Calculated properties

## SnGe3O8 (Immm), N on O's site
the study of a defect (r2SCAN, against HSE06's band edges) results
defect formation energy E_f (EF at midgap, most favorable chemical potentials): 2.41 eV

## Ba6Nb4O18Sn (R-3m)
r2SCAN+rVV10 results
compression modulus: 133 GPa

## L12 TiAl3 (Pm-3m)
r2SCAN+rVV10 results
theoretical density: 3.47 g/cm^3
cohesive energy: 4.44 eV atom⁻¹
electronic DOS g(EF): 0.551 per eV per atom
experiment: TiAl3 (I4/mmm): density = 3.36 g/cm³

## CdGa4As4S (R3m)
r²SCAN results
compression modulus: 70 GPa

## Ce2Cu2Zn (C2/m), (110) facet
r²SCAN results
work function: 2.8 eV

## Cs2TiS3 (Cmcm)
r2SCAN+rVV10 results
mean atomic volume: 31 A^3/atom

## AuHoPb (F-43m), (331) facet
r²SCAN results
surface energy: 1.2 J/m^2

## GeTe (Cmcm)
r2SCAN+D4 results
theoretical density: 5.33 g/cm^3
signed distance to the hull of all other phases (positive above): 48 meV atom⁻¹
electronic DOS g(EF): 0.18 per eV per atom
experiment: GeTe (R3m): density = 6.14 g/cm³

## O7P2Si (P6_3/m)
HSE06 results
calculated min. direct gap: 8.22 eV

## O7V2Y2 (Fd-3m)
r²SCAN results
theoretical density: 5.21 g/cm^3
signed distance to the hull of all other phases (positive above): 47 meV atom⁻¹
cohesive energy: 6.64 eV atom⁻¹
electronic DOS g(EF): 0.08 per eV per atom

## SnGeO4 (Cmmm), (010) surface
r²SCAN results
surface energy: 1.4 J/m^2

## Na3InS3 (C2/c)
r2SCAN+rVV10 results
rigidity modulus: 12 GPa
Young's modulus (Y): 31 GPa